Calculated properties

crystal	system	theory	remark	net growth per cycle (GPC) of Si at 100 °C [atoms/nm²]	net growth per cycle (GPC) of Ti at 100 °C [atoms/nm²]	net growth per cycle (GPC) of Si at 200 °C [atoms/nm²]	net growth per cycle (GPC) of Ti at 200 °C [atoms/nm²]	net growth per cycle (GPC) of Si at 300 °C [atoms/nm²]	net growth per cycle (GPC) of Ti at 300 °C [atoms/nm²]
thermal ALD of TiSi2 on Si-terminated C49-TiSi2(021) (axes a < c < b) from Ti(N(CH3)2)2Cl2, then SiH2I2	doses: 10 Pa for 2 s then 100 Pa for 10 s, with 5 s purges	a mean-field microkinetic model on RPBE//rev-vdW-DF2 (worse than guessing on published processes)	this model missed its lab check; growth from the precursor alone may be false; the model has no sink for the precursor's carbon, so any that stays limits growth; some by-products' volatility is assumed; no growth of TiSi2; that may be false, as this functional puts deposition too far uphill	0.00	0.00	0.00	0.00	0.00	0.00